First-principles data

IrPtCu (space group No. 156) by DFT (PBEsol) (remark: doubtful) → density of states within about 0.4 eV of the Fermi level 1.135 states/eV per atom
CoPt2NiAl4 (space group Amm2), under +1.5% of biaxial strain in the (001) plane (on the ordered crystal's own axes) by DFT (PBE) (remark: doubtful: a missing or small moment may come from starting with too little spin, or none) → density of states within about 0.4 eV of the Fermi level 0.497 states/eV per atom
MoNbS2Se2 (space group P-6m2) by GFN1-xTB (tight binding) → density of states within about 0.4 eV of the Fermi level 0.590 states/eV per atom
θ-CuGa2, Pt_Cu, under -0.75% of biaxial strain in the (001) plane, 25% Pt by WC → density of states within about 0.4 eV of the Fermi level 0.269 states/eV per atom
B20 RhGe, neutral V_Ge, 32-atom cell by rev-vdW-DF2 → density of states within about 0.4 eV of the Fermi level 0.517 states/eV per atom
WTi3C4 (space group No. 166), Hf_Ti (site 2 of 2), 1 in 12 by rVV10 → density of states within about 0.4 eV of the Fermi level 0.285 states/eV per atom
Ti2CuZnSi4 (space group No. 115) by optB88-vdW → density of states within about 0.4 eV of the Fermi level 0.245 states/eV per atom
B20 AuBe, Ag_Au, 1 in 16 by DFT (PBEsol) (remark: doubtful) → density of states within about 0.4 eV of the Fermi level 0.212 states/eV per atom